First-principles data

Calculations on the reaction Mo(CO)6 → Mo(CO)5* + CO on α-cristobalite SiO2(101) with 4.9 Cl per nm² (1.63 nm² cell, gas at 10 Pa) with transition-state theory on rev-vdW-DF2//r2SCAN+rVV10 (remark: this method missed its lab check on sticking probabilities) yield a log10(r$_{net}$ / s⁻¹) per site at 150 °C, competing reactions neglected of -13.4, a log10(r$_{net}$ / s⁻¹) per site at 250 °C, competing reactions neglected of -10.6, a log10(r$_{net}$ / s⁻¹) per site at 350 °C, competing reactions neglected of -8.7 and a log10(r$_{net}$ / s⁻¹) per site at 450 °C, competing reactions neglected of -7.3.